First-principles data

Within PBEsol at r²SCAN's lattice, a defect pair of a C interstitial and a substitutional Sb atom in diamond cubic elemental silicon (charge +1, Cs symmetry, local vibrational mode: the 2nd highest of 3, mainly a stretch of Si-C) is found to have a harmonic wavenumber (64-site cell, one k-point) of 909 cm-1.